{"formula": "As2SO", "sg": "P-1", "xc": "r2SCAN+D3(BJ)", "remark": "doubtful: the cell and its end members may not have kept one structure", "energy of mixing from AsS and AsO in the C2/m structure [meV/atom]": 30.58}